| crystal | space group | system | functional | volume [Å³ per atom] |
|---|---|---|---|---|
| In4GaB2As7 | Imm2 | - | MACE-MPA-0 (machine-learned potential) | 24 |
| Ba2SiGeTe6 | P-1 | P-1 order with 100% unlike pairs | DFT (PBEsol) | 36 |